{"formula": "ScSb on SiGe(110)", "xc": "r2SCAN meta-GGA", "γ_int [J/m²]": 0.11}
{"formula": "W on top of AlN(10-10)", "xc": "r2SCAN meta-GGA", "γ_int [J/m²]": 3.19}
{"formula": "Mo2C on ZnO(10-10)", "xc": "r2SCAN meta-GGA", "γ_int [J/m²]": 1.92}
{"formula": "Bi on top of InP(100)", "xc": "r2SCAN meta-GGA", "γ_int [J/m²]": 0.57}